{"compound": "rhombohedral Ba3SrZn2W2O12", "space_group": "R3m, no. 160", "system": "W monovacancy (VW), on the 3a site, fractional coordinates 0, 0, 0.87", "method": "hybrid DFT (HSE06)", "(−2/−6) level relative to the valence band maximum [eV]": 2.53, "(−2/−6) level's depth below the conduction band minimum [eV]": 1.95}
{"compound": "Bi3Ga5O12", "space_group": "Ia-3d", "system": "interstitial Bi, in the growth that favours it most", "method": "r2SCAN with HSE06 band edges", "remark": "further charges may be stable", "E_form (E_F at midgap) [eV]": 5.75}
{"compound": "tetragonal GdNbO4", "space_group": "I41/a, no. 88", "system": "(112) facet, terminated by O over 2 O", "method": "DFT (r2SCAN)", "filled surface-state level above E_v [eV]": 0.31, "isotropic part of the surface stress tensor (positive for tension) [N/m]": 1.0}
{"compound": "BaAgTeF", "space_group": "P4/nmm", "system": "(101) surface, ending in Te over AgF", "method": "r2SCAN+rVV10", "outward shift δz of outer Te atoms with respect to mid-slab [Å]": 0.06}
{"compound": "tetragonal Be2SnSiAs4", "space_group": "I-4, no. 82", "system": "(001) facet, terminated by half a plane of BeSn over 2 As", "method": "DFT (r2SCAN)", "average surface formation energy [J m-2]": 1.04, "depth of empty surface states below the conduction band minimum [eV]": 0.50, "azimuthally averaged mean surface stress (tensile > 0) [N/m]": 1.6}
{"compound": "monoclinic Cu6Zn3Sn3Se4S8", "space_group": "Cm, no. 8", "system": "(010) facet, terminated by Cu6S6 over Zn3Sn3Se4S2", "method": "DFT (r2SCAN)", "electron work function [eV]": 5.64}
{"compound": "orthorhombic BaGe2O5", "space_group": "Cmce, no. 64", "system": "Co-on-Ge substitution (CoGe), 8f site, fractional coordinates 0, 0.17, 0.82", "method": "r2SCAN with HSE06 band edges", "emission FWHM at 300 K for hole capture in charge state -1 [eV]": 0.54}
{"compound": "orthorhombic BaF3", "space_group": "Pmmn, no. 59", "system": "(001) facet, terminated by 2 F over Ba", "method": "DFT (r2SCAN)", "outward shift δz of outer F atoms with respect to mid-slab [Å]": 0.00}
{"compound": "ScMnFe", "space_group": "Imma", "system": "(011) surface, ending in half a plane of Fe over Sc", "method": "DFT (r2SCAN)", "outward shift δz of outer Fe atoms with respect to mid-slab [Å]": -0.17}
{"compound": "orthorhombic In2Te3", "space_group": "Imm2, no. 44", "system": "(010) facet, terminated by half a plane of Te over Te and In, from the bulk band edges", "method": "r2SCAN+rVV10", "ionization potential (IP) [eV]": 5.21}
{"compound": "cubic ZnIn2S4", "space_group": "Fd-3m, no. 227", "system": "In monovacancy (VIn)", "method": "r2SCAN with HSE06 band edges", "remark": "further charges may be stable", "emission FWHM at 300 K for electron capture in charge state +2 [eV]": 0.45}
{"compound": "Be2Si2AsP3", "space_group": "C2", "system": "O on As's site", "method": "hybrid DFT (HSE06)", "remark": "further charges may be stable", "(+1/−1) level relative to the valence band maximum [eV]": 1.43, "(+1/−1) level's depth below the conduction band minimum [eV]": 0.25}